Computed values

According to DFT (r2SCAN), Ca3Cu4Si2 [C2/m] has a Bader volume averaged over Ca sites of 14.4 Å^3, a Bader volume averaged over Cu sites of 21.0 Å^3 and a Bader volume averaged over Si sites of 24.0 Å^3.
According to DFT (r2SCAN), Ti4Ta3Nb4 [C2/m] has a Bader volume averaged over Ti sites of 12.7 Å^3, a Bader volume averaged over Ta sites of 21.3 Å^3 and a Bader volume averaged over Nb sites of 20.0 Å^3.